Simulation summary

## tetragonal AlB4N5 [I-4, tetragonal], +1.5% biaxial strain parallel to (001)
DFT-r2SCAN results
elastic strain energy: 5.987 meV per atom
average in-plane normal stress (+ tensile, − compressive): 9.826 GPa